Computed values

Formula	Symmetry	System	Functional	Deformation potential E_def of the valence band [eV]
BiCuOSe (bismuth copper oxyselenide)	#129	temperature: 600, bands: hse06, carriers: holes, doping: 19	strained cells' levels (r2SCAN, without spin-orbit coupling)	1.1
Ca6CBi2	#225	temperature: 900, bands: hse06, carriers: holes, doping: 19	strained cells' levels (r2SCAN, without spin-orbit coupling)	1.5
kesterite Ag2ZnSnTe4	-	temperature: 900, bands: hse06, carriers: holes, doping: 19	strained cells' levels (r2SCAN, without spin-orbit coupling)	3.0
GaP (gallium phosphide)	-	temperature: 300, bands: hse06, carriers: holes, doping: 19	strained cells' levels (r2SCAN, without spin-orbit coupling)	2.4
Ag2MgGeS4	#121	temperature: 900, bands: hse06, carriers: holes, doping: 19	strained cells' levels (r2SCAN, without spin-orbit coupling)	1.8
ordered Cd0.5Zn0.5Sb	#14	temperature: 600, bands: hse06, carriers: holes, doping: 19	strained cells' levels (r2SCAN, without spin-orbit coupling)	1.9
Se5S	#5	temperature: 600, bands: hse06, carriers: holes, doping: 19	strained cells' levels (r2SCAN, without spin-orbit coupling)	1.9
Cu2HgO2	#92	temperature: 600, bands: hse06, carriers: holes, doping: 19	strained cells' levels (r2SCAN, without spin-orbit coupling)	1.4
AuGa5Te8	P-42m	temperature: 600, bands: hse06, carriers: holes, doping: 19	strained cells' levels (r2SCAN, without spin-orbit coupling)	2.2
Ag2MgGeTe4	I-42m	temperature: 300, bands: hse06, carriers: holes, doping: 19	strained cells' levels (r2SCAN, without spin-orbit coupling)	2.0
Mg4HgCd2ZnSb16	#1	-	strained cells' levels (r2SCAN, without spin-orbit coupling)	3.0
CuAu3Ga2Al2Te8	#81	temperature: 600, bands: hse06, carriers: holes, doping: 19	strained cells' levels (r2SCAN, without spin-orbit coupling)	2.0
SbSiTe3	#148	temperature: 600, bands: hse06, carriers: holes, doping: 19	strained cells' levels (r2SCAN, without spin-orbit coupling)	3.1
Li4BaSe3	#166	temperature: 300, bands: hse06, carriers: holes, doping: 19	strained cells' levels (r2SCAN, without spin-orbit coupling)	2.1
Hg2CdZnS4	#121	temperature: 600, bands: hse06, carriers: holes, doping: 19	strained cells' levels (r2SCAN, without spin-orbit coupling)	2.5
alpha-tin tungstate	-	-	strained cells' levels (r2SCAN, without spin-orbit coupling)	2.9